Calculated properties

## 4H-silicon carbide, substitutional Cu impurity at the C site (Cu_C), polytype 4H, site C(k), defect charge +3, Cu off-site after relaxation
DFT (r2SCAN) results
shortest Cu–Si distance among the neighbors of Cu and of its initial site: 2.30 Å
Cu–Si stretching force constant for the nearest Si among the neighbors of Cu and of its initial site: 6.5 eV/Å²
interatomic distance from Cu to each of its 2nd to 4th nearest Si among the neighbours of Cu and of its original site: 2.31 Å
Cu–Si bond-stretching force constant (2nd to 4th closest Si atoms among the neighbours of Cu and of its original site): 5.6 eV/Å²